{"compound": "wurtzite gallium mononitride", "space_group": "P6_3mc", "system": "Sc-Mn pair (Sc_Ga–Mn_Ga), charge +2, spin 1, about Cs symmetry, nucleus: Ga with 4 N at 1.92 to 2.04 Å, 3.2 Å from the atom with the most spin, mean of 2 alike", "method": "HSE", "CQ(⁶⁹Ga) [MHz]": 28.6, "EFG asymmetry parameter η": 0.17, "∫(ρ↑ − ρ↓) dV over the atom's Voronoi cell [electrons]": 0.008, "s-orbital spin population in the atom's PAW sphere [electrons]": 0.003, "site-projected net spin of p character (PAW sphere) [electrons]": 0.006}
{"compound": "alpha-aluminium oxide", "system": "Ge-Ga pair (Ge_Al–Ga_Al), charge 0, spin 1/2, about C3 symmetry, nucleus: Ga with 6 O at 1.90 to 2.05 Å, part of the defect, 2.79 Å from the atom with the most spin", "method": "DD-PBE0 on HSE06 geometries", "remark": "this charge is never the stable one", "CQ(⁶⁹Ga) [MHz]": 12.0, "∫(ρ↑ − ρ↓) dV over the atom's Voronoi cell [electrons]": -0.002}
{"compound": "beta-gallia", "system": "Rh on the Ga site (Rh_Ga), charge +1, spin 1/2, on the Ga site with 6 O at a mean 2.00 Å, about Cs symmetry, nucleus: Ga with 4 O at 1.82 to 1.90 Å, 3.34 Å from the atom with the most spin", "method": "HSE", "CQ(⁶⁹Ga) [MHz]": 21.1, "EFG asymmetry parameter η": 0.17, "∫(ρ↑ − ρ↓) dV over the atom's Voronoi cell [electrons]": 0.004, "s-orbital spin population in the atom's PAW sphere [electrons]": 0.001, "site-projected net spin of p character (PAW sphere) [electrons]": 0.003, "d-projected spin magnetization within the atom's PAW sphere [electrons]": 0.001}
{"compound": "rutile germanium oxide", "space_group": "P4_2/mnm", "system": "Si-Ga pair (Si_Ge–Ga_Ge), charge 0, spin 1/2, about Cs symmetry, nucleus: Ga with 6 O at 1.89 to 2.08 Å, part of the defect, 2.08 Å from the atom with the most spin", "method": "DD-PBE0 on HSE06 geometries", "CQ(⁶⁹Ga) [MHz]": 15.3, "∫(ρ↑ − ρ↓) dV over the atom's Voronoi cell [electrons]": -0.005}